Simulation summary

| formula | space group | case | method | remark | result |
|---|---|---|---|---|---|
| InAl5Sb2As4 | Pm | - | TPSS | doubtful: it includes the strain energy of another functional's geometry | formation energy per atom -0.3 eV per atom |
| Hf2TiN2O3 | Amm2 | neutral hafnium antisite on the titanium site, 48-atom simulation cell, with respect to the elemental phases | MACE-MPA-0 (machine-learned potential) | - | defect formation energy -1.2 eV |
| Fe | Fm-3m | (111) surface, 7.9 Å film | GGA-PBEsol | doubtful | magnetic moment per atom 0.6 μB/atom |
| AgSn2As3 | Cc | tin-site indium (site 2 of 2), 1 in every 12 substituted | LDA | doubtful: it includes the strain energy of another functional's geometry | substitutional energy -0.1 eV |